- trigonal RbNaPb2As2 (P3m1), substitutional Sb on the Pb site (SbPb) (site 2 of 2), sublattice concentration 1/8: HSE06 (remark: doubtful: it includes the strain energy of another functional's geometry) substitution energy 0.56 eV
- stannite-type Cu2CdSnTe4, substitutional As on the Cd site (AsCd), sublattice concentration 1/4: PBEsol substitution energy 1.76 eV
- L12 Pd3Sn, substitutional Mn on the Sn site (MnSn), sublattice concentration 1/8: r2SCAN substitution energy 0.66 eV
- La9In3N2 (P-3m1), O substituting for N, 1 in 4: LDA (remark: doubtful: it includes the strain energy of another functional's geometry) substitution energy -2.62 eV
- rhombohedral Ti4MoC5 (R-3m), substitutional W on the Ti site (WTi) (site 1 of 2), sublattice concentration 1/16: PBEsol substitution energy 1.09 eV
- trigonal Cu2Al3 (P-3m1), substitutional Zn on the Al site (ZnAl) (6-fold site), sublattice concentration 1/18: PBEsol substitution energy -0.12 eV
- hexagonal Nb3S4 (P6_3/m), substitutional Te on the S site (TeS) (6-fold site), sublattice concentration 1/16: r2SCAN substitution energy 2.57 eV
- cubic CaYAgCu (F-43m), substitutional Zn on the Ag site (ZnAg), sublattice concentration 1/8: PBEsol substitution energy 0.01 eV
- tetragonal Co3Pt2Pd2Ni (P-4m2), substitutional In on the Pd site (InPd), sublattice concentration 1/8: PBEsol substitution energy -0.10 eV
- monoclinic SrSnGeO5 (C2/c), substitutional Si on the Sn site (SiSn), sublattice concentration 1/4: PBEsol substitution energy -2.46 eV
- monoclinic Cd3Zn4O7 (Cm), substitutional Mg on the Zn site (MgZn) (site 1 of 4), sublattice concentration 1/12: HSE06 (remark: doubtful: it includes the strain energy of another functional's geometry) substitution energy -2.39 eV
- hexagonal ZrNiGa (P-62m), substitutional Y on the Zr site (YZr), sublattice concentration 1/9: N12 (remark: doubtful: it includes the strain energy of another functional's geometry) substitution energy 0.26 eV
- tetragonal Sc2GaAl3N6 (P4mm), substitutional Y on the Sc site (YSc) (site 1 of 2), sublattice concentration 1/8: LDA (remark: doubtful: it includes the strain energy of another functional's geometry) substitution energy 1.89 eV
- tetragonal Mg2Rh (I4/mcm), substitutional Cd on the Mg site (CdMg), sublattice concentration 1/16: r²SCAN+SOC substitution energy 0.27 eV
- BiSb2GaSe6, substitutional Cd on the Ga site (CdGa) in a sheet, sublattice concentration 1/4: SOGGA (remark: doubtful: it includes the strain energy of another functional's geometry) substitution energy 0.09 eV
- InGa5Sb6 (P-4m2), Al substituting for Ga (site 3 of 3), 1 in 10: LDA (remark: doubtful: it includes the strain energy of another functional's geometry) substitution energy -0.07 eV